DFT results

r2SCAN+rVV10 gives the reaction H* + H* → H2(g) (recombinative desorption) at two bonded surface atoms (Ga-H and As-H) on otherwise clean GaAs(110) at ε∥ = −1.5% (slab model with a 1.31 nm² lateral cell) a QTAIM (Bader) charge of the reacting As atom at the transition state of -0.55 e and a QTAIM (Bader) charge of the reacting Ga atom at the transition state of 0.80 e.